Simulation summary

* tetragonal BaSrAg₂Te₂F₂ (No. 99), sulfur substitutional on fluorine (SF), 1 out of 8: DFT-r2SCAN energy of substitution 4.86 eV
* TiAl3-type VPt₃, iron substitutional on platinum (Fe(Pt)) (site 2 of 2), 1 out of 24: DFT-HSE06 (remark: doubtful) energy of substitution 0.00 eV
* alpha-GeTe (No. 160), chromium substitutional on germanium (CrGe), 6.25% Cr doping: PBEsol+SOC net spin magnetization integrated over the cell 4.011 μB, highest spin moment of any atom 3.663 μB, maximum on-site orbital magnetic moment (absolute value) 0.011 μB
* monoclinic RuO₂ (No. 12): DFT (LDA) density of electronic states g(E) within roughly 0.2 eV on either side of the Fermi level 0.561 states/eV per atom
* tetragonal MnSn₄Te₅ (No. 79), neutral tellurium-site vacancy (VTe) (next to 2 Mn and 4 Sn), 30-atom supercell, elemental reference states: DFT (LDA) (remark: not the ground state; doubtful: it includes the strain energy of another functional's geometry) formation energy E_f 2.36 eV
* orthorhombic RbLi₂F₃ (No. 71): DFT-r2SCAN electron effective mass 0.57 m_e
* rhombohedral Sr₂OsRhO₆ (No. 148): LAK ΔEf -2.11 eV per atom
* monoclinic Y₂Cu₂O₅ (No. 12), (010) facet, thickness t = 7.8 Å: DFT-PBEsol ionization energy 4.47 eV
* cubic MgPtCuIn (No. 216), (110) facet, thickness t = 4.5 Å: r2SCAN+SOC density of electronic states g(E) within roughly 0.2 eV on either side of the Fermi level 0.490 states/eV per atom
* LaMnOTe2 (C2/m), Sb substituting for Te (3-fold site), 1 in 12: PBEsol+DMFT (remark: not the ground state) maximum long-time d-shell magnetic moment in the paramagnetic phase 4.410 μB, maximum instantaneous local moment of a d shell 4.463 μB
* monoclinic SrPdIn₄ (No. 11), gold substitutional on palladium (AuPd), 1 out of 4: rVV10 (remark: doubtful: it includes the strain energy of another functional's geometry) energy of substitution 0.36 eV
* tetragonal SrLa₅In₄ (No. 123), (110) facet, thickness t = 8.3 Å: DFT-r2SCAN mean nearest-neighbor separation 3.396 Å, distance between the top and bottom atomic planes of the slab 6.003 Å, shortest interatomic distance 3.148 Å
* orthorhombic Pb₂GeO₄ (No. 70): PBEsol0 theoretical VBM–CBM gap 3.61 eV
* ScGa3Al2N6 (R3): DFT-PBEsol theoretical largest spacing between adjacent energy levels near the Fermi level 2.634 eV, theoretical E_LUMO − E_HOMO 2.634 eV
* trigonal Bi₂STeCl₂ (No. 156): rVV10 ΔEf -0.73 eV per atom
* La2Pd6Zn (P-3m1), neutral B interstitial, 27-atom cell, from the pure elements: DFT-r2SCAN formation energy E_f 1.01 eV